DFT results

Task: estimate the MACE-MPA-0 (machine-learned potential) result for Co2PtNi5 (space group Cmmm).
Answer: mean atomic volume 11.6 Å³ per atom

Task: estimate the HSE06@PBE result for AlBNP (space group No. 187) (P = 1 GPa).
Answer: computed bandgap 1.18 eV